rev-vdW-DF2//r2SCAN+rVV10 gives bis(ethylcyclopentadienyl)ruthenium adsorbed on a full inhibitor layer of phenol (bound by phenol → C6H5O* + ½ H2; 2.5 per nm²), less one molecule per cell, on clean Ru(0001) (1.57 nm² periodic slab model) (remark: not checked against measurements) a molecular adsorption energy (negative if bound) of -0.88 eV.
optB88-vdW//r2SCAN+rVV10 gives H2O adsorbed on a full inhibitor layer of butanoic acid (bound by nPrCOOH + OH* → C4H7O2* + H2O; 3.4 per nm²) on amorphous SiO2 with 4.1 OH per nm² (1.45 nm² cell) (remark: r2SCAN+rVV10 missed its lab check on layers' densities and losses; one patch of a glass that a learned potential made; the slab has a lower form) a molecular adsorption energy (negative if bound) of -0.50 eV.
r2SCAN+rVV10 gives diethylzinc adsorbed on a full inhibitor layer of aniline (bound by aniline → C6H6N* + ½ H2; 4.5 per nm²) on bare TiN(100) (1.78 nm² cell) (remark: not checked against measurements) a molecular adsorption energy (negative if bound) of -0.51 eV.
optB88-vdW//r2SCAN+rVV10 gives MoF6 adsorbed on a full inhibitor layer of ethanol (bound by EtOH → C2H5O* + ½ H2; 5.9 per nm²), less one molecule per cell, on bare Mo(110) (1.54 nm² cell) (remark: not checked against measurements; the inhibitors move aside, over an unknown barrier; the reference layer relaxed to a lower form) a molecular adsorption energy (negative if bound) of -3.42 eV.
rev-vdW-DF2//r2SCAN+rVV10 predicts that MoO2Cl2 adsorbed on a full inhibitor layer of butanethiol (bound by BuSH + OH* → C4H9S* + H2O; 3.0 per nm²) on hydroxylated monoclinic ZrO2(-111), with 4.5 bridging OH per nm² (1.33 nm² cell) (remark: not checked against measurements) has a molecular adsorption energy (negative if bound) of -1.84 eV.
rev-vdW-DF2//r2SCAN+rVV10 predicts that H2O adsorbed on a full inhibitor layer of 1,3-dimethylimidazol-2-ylidene (bound by IMe → C5H7N2* + ½ H2; 3.4 per nm²) on clean W(110) (1.48 nm² periodic slab model) (remark: r2SCAN+rVV10 missed its lab check on layers' densities and losses) has a molecular adsorption energy (negative if bound) of -0.32 eV.
rev-vdW-DF2//r2SCAN+rVV10 predicts that MoO2Cl2 adsorbed on a full inhibitor layer of (dimethylamino)trimethylsilane (bound by SiMe3(NMe2) + H* → SiC3H9* + C2H7N; 2.8 per nm²), less one molecule per cell, on OH-terminated wurtzite ZnO(0001) with a bridging hydroxyl density of 5.6 nm⁻² (1.44 nm² periodic slab model) (remark: not checked against measurements; includes a rearrangement of the surface; the polar slab has an unscreened field) has a molecular adsorption energy (negative if bound) of -2.00 eV.
r2SCAN+rVV10 gives MoO2Cl2 adsorbed on a full inhibitor layer of butanal (bound by butanal → C4H7O* + ½ H2; 6.1 per nm²), less one molecule per cell, on clean Co(0001) (1.47 nm² periodic slab model) (remark: not checked against measurements; it binds more strongly between the inhibitors; the reference layer relaxed to a lower form) a molecular adsorption energy (negative if bound) of -0.44 eV.
optB88-vdW//r2SCAN+rVV10 gives (cyclopentadienyl)tris(dimethylamido)hafnium adsorbed on NH2- and H-passivated Si(100)-(2×1) with one of each on every dimer and the NH2 groups lined up on a single side of the row (1.18 nm² periodic slab model) (remark: not checked against measurements) a molecular adsorption energy (negative if bound) of -0.92 eV.
ωB97M-V//r2SCAN+rVV10 predicts that tetrakis(dimethylamido)hafnium adsorbed on a full inhibitor layer of 1-octanethiol (bound by OctSH + OH* → C8H17S* + H2O; 4.2 per nm²) on amorphous HfO2 with 6.7 OH/nm² (1.19 nm² periodic slab model) (remark: not checked against measurements; one patch of a glass that a learned potential made) has a molecular adsorption energy (negative if bound) of -0.76 eV.
r2SCAN+rVV10 predicts that H2 adsorbed on amorphous Al2O3 with 7.2 OH per nm², carrying the product of Mo(MeCp)(CO)2(NO) → Mo(MeCp)(CO)(NO)* + CO (1.11 nm² periodic slab model) (remark: not checked against measurements; one patch of a glass that a learned potential made; the slab has a lower form) has a molecular adsorption energy (negative if bound) of -0.12 eV.
r2SCAN+rVV10 predicts that TiI4 adsorbed on a full inhibitor layer of butanethiol (bound by BuSH → C4H9S* + ½ H2; 6.1 per nm²) on bare Cu(111) (1.48 nm² cell) (remark: not checked against measurements) has a molecular adsorption energy (negative if bound) of -0.62 eV.